r²SCAN run on orthorhombic Sn₂NiCdN₄ (space group P222₁, orthorhombic), 2/2 superlattice finished: mean distance from Cd to its 4 nearest neighbours = 2.244 Å